Simulation summary

crystal	method	result
MoCp(CO) adsorbed on Mo(111)	rev-vdW-DF2	minimum Mo-Mo bond length between adsorbate and surface 2.53 angstrom; minimum bond length from adsorbed-species carbon to surface molybdenum 2.25 angstrom; minimum bond length from adsorbed-species oxygen to surface molybdenum 2.29 angstrom; longest C-C bond length in the adsorbate 1.44 angstrom; longest intra-adsorbate Mo-C bond length 2.46 angstrom; r(C–O) within the adsorbate 1.27 angstrom
Mo((CH3)3CNH2)((CH3)3CN)N adsorbed on Mo/N-terminated β-Mo2N(001)	rev-vdW-DF2	minimum Mo-Mo bond length between adsorbate and surface 2.57 angstrom; minimum bond length from adsorbed-species nitrogen to surface molybdenum 2.05 angstrom; longest C-C bond length in the adsorbate 1.54 angstrom; longest intra-adsorbate Mo-N bond length 2.26 angstrom; longest intra-adsorbate C-N bond length 1.51 angstrom